First-principles data

formula	space group	case	method	remark	mean density of states in a window of roughly ±0.4 eV centred on E_F [states/eV per atom]
Rh3Al	P63/mmc, no. 194	neutral missing Rh atom (VRh), 24-atom simulation cell	WC	-	1.045
TaNb3N4	C2, no. 5	neutral antisite Nb on the Ta sublattice (NbTa), 32-atom simulation cell	vdW-DF-cx	-	0.110
CdAg	R-3m, no. 166	-	PBEsol	-	0.265
In3AlN2P2	Cmm2	-	vdW-DF2	doubtful	0.066